Calculated properties

GaCuSeS (space group Pmm2) by DFT-HSE06 -> ΔEf -0.66 eV atom⁻¹
ordered Rb0.5Na0.5MgF3 (space group R3) by PBEsol, of the electrons alone, at long wavelengths -> real part of the refractive index 1.453, double refraction 0.001
L12 ZrRh3 (space group Pm-3m) by DFT-PBEsol -> clean-limit coherence length 1697 nm, λ⟨ω²⟩ 156 meV², defect-free London length λL 38 nm, ωln 19.1 meV
Rb3TaO4 (space group Cm) by r2SCAN+rVV10 -> net magnetic moment μ 0.00 μ_B/atom